Calculated properties

We ran r2SCAN+rVV10 on a Bi4CaIn3(001) slab (space group C2/m, monoclinic) (Bi termination above In) and found that its WF is 4.3 eV.